Calculated properties

| Crystal | Case | Theory | Remark | Result |
|---|---|---|---|---|
| bcc Ta(110) / C11b MoSi2(110) junction | listed bottom to top, common cell with 7:3 surface unit cells, peak strain 1.6%, successive crystals' close-packed directions rotated 6° | DFT (r2SCAN) | this method missed its lab check; an idealized interface | work of adhesion between the lower Ta and the upper MoSi₂ 4.42 J/m² |
| coincidence interface of Al3Sc(111) with Ti-terminated TiN(111) | 1:4 heterointerface supercell, azimuthal angle 0°, misfit strain of -3.4% and -3.4% accommodated in TiN | r2SCAN+rVV10 | the same calculation in r2SCAN missed its lab check; an idealized interface; the partner is strained, as a thick film wouldn't be | work of adhesion 4.38 J/m² |
| coincidence interface of B20 CoSi(001) with Ru(0001) | near-coincidence match 5:15, rotated through 11.6°, Ru layer strained in plane by 2.5% and -1.4% | DFT (r2SCAN) | this method missed its lab check; an idealized interface; the interface was relaxed in a higher electronic state; its electronic or magnetic state is unsure | work of adhesion 3.57 J/m² |
| fcc Ir(111)/TiN(001)/fcc Ir(111) junction with 4 atomic layers of rock-salt TiN | stack listed bottom to top, 16:11:16 surface unit cells, maximum strain 2.4%, twist between close-packed rows of successive crystals 4° then 4°, leads aligned | DFT (PBEsol) | the same calculation in r2SCAN missed its lab check; an idealized interface; a lower structure may exist | work of adhesion Wad of the interface between TiN and the top Ir layer 2.11 J/m² |